Simulation summary

| Formula | Symmetry | Theory | Result |
|---|---|---|---|
| orthorhombic LaIrO<sub>3</sub> | No. 62 | DFT-r2SCAN | second-order elastic constant C<sub>44</sub> 32.0 GPa; second-order elastic constant C<sub>55</sub> 113 GPa; second-order elastic constant C<sub>66</sub> 59.4 GPa |
| ThHg3 | P63/mmc | DFT-r2SCAN | second-order elastic constant C<sub>11</sub> 108 GPa; second-order elastic constant C<sub>12</sub> 71.3 GPa; second-order elastic constant C<sub>13</sub> 61.9 GPa; second-order elastic constant C<sub>33</sub> 130 GPa; second-order elastic constant C<sub>44</sub> 19.2 GPa |